Calculated properties

Task: estimate the optB86b-vdW result for the (010) surface of Al2O3 (space group C2/c) (11.5 Å film) (remark: doubtful: it includes the strain energy of another functional's geometry).
Answer: surface energy 1.8 J/m2
In experiments on Al2O3 (phase not stated), the mean surface energy is 0.905 J/m² (polycrystal).

Q: What does HSE06 give for ZnCdSiF8 (space group Cm)?
A: The theoretical band gap is 6.3 eV.

Task: estimate the HSE06 result for WRuNi2 (space group I-4m2).
Answer: density of states within about 0.4 eV of the Fermi level 0.508 states/eV per atom

Q: What does PBEsol give for a (110) slab of AuSbTe (space group C2/c) (thickness t = 8.4 Å)?
A: The ionization energy is 4.8 eV.

Task: estimate the PBEsol result for Ca3PCl3 (space group Pm-3m).
Answer: energy of formation -2.1 eV/atom

Task: estimate the PET-OMat-S (machine-learned potential) result for InAlBAs3 (space group Pm).
Answer: bulk modulus 68 GPa

Q: What does r²SCAN+rVV10 give for Ga substituting for Ni in NiCo2S4 (space group I41/amd) (1 in 4)?
A: The density of states within about 0.4 eV of the Fermi level is 0.498 states/eV per atom.

Task: estimate the PBEsol result for the point defect Au_Sn (q = 0) (4-fold site) in Pd6AuSn12 (space group R-3) (supercell size: 38 atoms).
Answer: density of states within about 0.4 eV of the Fermi level 0.445 states/eV per atom

Task: estimate the PBEsol result for Sn6Si5C (space group Cm).
Answer: density of states within about 0.4 eV of the Fermi level 0.145 states/eV per atom

Task: estimate the PET-OMat-S (machine-learned potential) result for a (110) slab of Ti5Ru4Pd (space group P4/mmm) (thickness t = 8.7 Å).
Answer: surface energy 2.1 J/m2

Task: estimate the HSE06 result for the point defect Mo_Ta in MgTiTa (space group P4/nmm) (1/8 substitution).
Answer: density of states within about 0.4 eV of the Fermi level 0.637 states/eV per atom

Q: What does MACE-MPA-0 (machine-learned potential) give for the (11-20) surface of BaThSb2 (space group R-3m) (4.6 Å film)?
A: The surface energy is 0.6 J/m2.

Q: What does AM05 give for TaRuCoGa (space group F-43m)?
A: The density of states within about 0.2 eV of the Fermi level is 0.732 states/eV per atom, the mean Fermi velocity is 2.469 10⁵ m/s, the spin polarisation near the Fermi level is 19.93 % and the largest spin moment on one atom is 0.499 μB.

Task: estimate the PET-OMat-S (machine-learned potential) result for Ti5Ru4Zn (space group P4/mmm) (remark: without LO-TO splitting).
Answer: top optical phonon 351 cm-1

Task: estimate the PBEsol result for TiNi2Cu (space group P4/mmm).
Answer: energy of formation -0.3 eV/atom

Q: What does HSE06 give for the point defect Ga_Zn (site 2 of 2) in BeHgZn2Te4 (space group I-4) (1/10 substitution)?
A: The theoretical widest gap near the Fermi level is 1.495 eV and the theoretical gap between filled and empty levels is 0.000 eV.